compound & theory & remark & reaction energy E$_{rxn}$, non-interacting separate adsorbates [eV] \\
\hline
dissociation of adsorbed SiHI$_3$ into SiI$_3$* and H* on Si-terminated TaSi$_2$(10-12) & RPBE//rev-vdW-DF2 & not checked against measurements & -0.89 \\